| Formula | System | Theory | Remark | E_seg vs. substitutional solute in bulk NiAl (E_seg < 0: segregation favored) [eV] |
|---|---|---|---|---|
| Cl substituting for Ni at the Σ3 (111)[1-10] symmetric tilt grain boundary in NiAl with the CsCl structure | substitutional at a Ni site 1.7 Å from the GB plane, one solute per 0.57 nm² | r2SCAN | not checked against measurements | -0.07 |